DFT results

Re2MoS3Se2Te (space group Cm); r2SCAN+D3(BJ) (remark: doubtful: the cell and its end members may not have kept one structure); mixing enthalpy with respect to Cm Mo₃S₃Se₂Te and Cm Re₃S₃Se₂Te -8.069 meV/atom